DFT results

Within r2SCAN, CdSiF6 in R-3 (+2% biaxial strain in the (10-10) plane, other dimensions held) (remark: without LO-TO splitting) is found to have a highest zone-center phonon of 706 cm-1.
Measurements on Mg0.5Zn0.5O (alloy) find a band gap of 4.5 eV (film, metastable solid solution). MgZnO2 in R3m was studied in LDA, where its computed band gap equals 1.75 eV.
CuIn4AlTe8 in P-42m was studied in PET-OMat-S (machine-learned potential), where its formation energy equals -0.34 eV/atom.
Within PBEsol, HfThF8 in I-4m2 is found to have a computed smallest direct gap of 6.673 eV.
Within PBEsol, LaZnAs in P3m1 is found to have a density of states within about 0.2 eV of the Fermi level of 0.149 states/eV per atom, a shear modulus (Hill average) of 43.78 GPa, a Young's modulus (Hill average) of 108.2 GPa, an elastic constant C11 of 138.4 GPa, an elastic constant C12 of 42.48 GPa and an elastic constant C13 of 50.28 GPa.
Within HSE06, K2MgCl2I2 in I4/mmm is found to have a lattice constant a of 5.052 Å, a lattice constant c of 17.94 Å, a density of 3.099 g/cm³, a mean distance to the nearest neighbour of 2.901 Å and a mean distance from Cl to its 2 nearest neighbours of 2.526 Å.
Within PBEsol, MgCdGe2Bi4 in I-4 is found to have a formation energy of 0.15 eV/atom.
LiC2S2 in C2/m was studied in PBEsol, where its electron effective mass equals 0.54 m_e.